We ran r²SCAN on cubic LiPd7 (Fm-3m) (on the lattice of Pd7Ni) (remark: without LO-TO splitting) and found that its ω_max(Γ) is 325 cm^-1.